{"compound": "Sc3MgN", "space_group": "Pm-3m, no. 221", "method": "DFT (r2SCAN)", "volumetric mass density [g/cm³]": 3.13, "energy above the convex hull of competing phases [meV per atom]": -4, "E_coh [eV atom⁻¹]": 4.61, "total DOS at the Fermi energy [per eV per atom]": 0.77}
{"compound": "SrZn2O3", "space_group": "Cmc21", "system": "temperature: 300, grain: 20", "method": "Boltzmann equation in the hybrid HSE06", "orientationally averaged κ_ph at T = 300 K from the BTE with HSE06 force constants [W/m·K]": 5.58, "min. principal κ_L (300 K, BTE, HSE06) [W/m·K]": 4.49, "κ_ph anisotropy ratio (max/min, 300 K, HSE06-BTE)": 1.45, "mean relative phonon linewidth at 300 K (BTE, HSE06) [%]": 2.07, "wave-like tunneling fraction of κ_L at 300 K from the Boltzmann transport equation with HSE06 [%]": 4.34, "directionally averaged HSE06 κ_L at 300 K with 20 nm grains [W/m·K]": 2.57}
{"compound": "LiNbO3-type magnesium metastannate", "method": "r²SCANh", "calculated minimum direct band gap [eV]": 4.27, "calculated electronic band gap E_g with SOC included [eV]": 4.14, "volumetric mass density [g/cm³]": 5.76, "energy above the convex hull of competing phases [meV per atom]": 6, "experiment": "MgSnO3 (phase not stated): optical gap 3.38 eV (film, direct allowed, spray-deposited from 1:1 Mg:Sn solution, annealed at 500 C, Tauc plot)"}
{"compound": "epsilon-Au3In", "method": "DFT-PBEsol", "intrinsic resistivity at 300 K [μΩ cm]": 9.2}